{"formula": "BePb3S4", "sg": "I-42m", "xc": "LDA (VWN)", "calculated band gap [eV]": 0.21}
{"formula": "InAl3N2P2", "sg": "P3m1, no. 156", "case": "constrained to the GaAl3N2P2 lattice", "xc": "HSE12s", "calculated band gap [eV]": 0.49}